DFT results

r²SCAN predicts that Ag6Au5Sb (space group C2/m) has an average atomic basin volume of silver from Bader analysis of 16.7 Å^3, an average atomic basin volume of gold from Bader analysis of 19.2 Å^3 and an average atomic basin volume of antimony from Bader analysis of 19.8 Å^3. r²SCAN predicts that HfFe4In (space group F-43m) has an average atomic basin volume of hafnium from Bader analysis of 14.2 Å^3, an average atomic basin volume of iron from Bader analysis of 13.7 Å^3 and an average atomic basin volume of indium from Bader analysis of 17.9 Å^3. r²SCAN predicts that BaIn11Sn (space group C2/m) has an average atomic basin volume of barium from Bader analysis of 30.9 Å^3, an average atomic basin volume of indium from Bader analysis of 28.0 Å^3 and an average atomic basin volume of tin from Bader analysis of 30.1 Å^3. r²SCAN gives Ca4In5Ga2 (space group P2/m) an average atomic basin volume of calcium from Bader analysis of 15.0 Å^3, an average atomic basin volume of indium from Bader analysis of 34.2 Å^3 and an average atomic basin volume of gallium from Bader analysis of 27.8 Å^3.